Calculations on Y3IrPt2In3 (P-62m) with r²SCAN yield a main component Vzz of the EFG tensor at Ir of 15.0 ×10²¹ V/m², an iridium electric field gradient (EFG) asymmetry parameter of 0.00, a size of the Ir NMR quadrupolar coupling CQ of 296 MHz and a highest Ir NQR frequency of 148 MHz. Calculations on interstitial Rb in RbLuO2 (R-3m) (under the most favorable growth conditions for the defect) with r2SCAN with HSE06 band edges yield an E_form (EF at midgap) of 4.37 eV. Calculations on Y2O2(CN2) (P63/mmc) with r²SCAN yield a Fröhlich electron-phonon coupling parameter for holes of 4.84 and a stabilisation energy of the hole polaron of 342 meV. With HSE06 with spin–orbit coupling, we obtain for BaAgVS4 (P21/m) an intrinsic S at T = 900 K (DOS scattering model) of 402 μV K⁻¹.